Calculated properties

According to MGGAC, SrCaAl₄O₈ (F4̄3m, #216) has a reciprocal of the direction-averaged inverse hole effective mass of 2.603 mₑ.
At the SOGGA11 level, V₂CSn MAX phase shows a single-crystal elastic constant C33 of 229.2 GPa, a single-crystal elastic constant C44 of 69.38 GPa, a ν_VRH of 0.274, a longitudinal acoustic velocity (polycrystalline average) of 5.741 km s⁻¹, a transverse acoustic velocity v_T in polycrystalline form of 3.204 km s⁻¹ and a Θ_D (elastic) of 438.4 K.
According to MS0, LuCuO₂ (R3̄m, #166) has a volume per atom of 14.6 A^3/atom.
According to DFT (r2SCAN), TiMo₂ (Fd3̄m, #227) has a mean density of states in a window of roughly ±0.2 eV centred on E_F of 0.534 states/eV per atom, a Drude ħω_p (rms average over x, y and z) of 4.987 eV and a direction-averaged ρλ of 12.10 10⁻¹⁶ Ω m².
According to HSE12, Ti3Mo2Si2C7 (R3m) (-2.25% biaxial strain in the (0001) plane) has a volume per atom of 11.6 A^3/atom.
According to MEAM (force field), Pt7Ni2 (P-31m) (at 2.5 GPa) (remark: without LO-TO splitting) has a highest phonon wavenumber at q = 0 (without LO–TO splitting) of 206 cm^-1.
According to DFT (LDA), Zr3ZnC (Pm-3m) has a mean density of states in a window of roughly ±0.2 eV centred on E_F of 0.502 states/eV per atom.
According to r2SCAN+rVV10, Cs2FeF5 (P4/mmm) has a largest local magnetic moment (spin contribution) of 4.118 Bohr magnetons.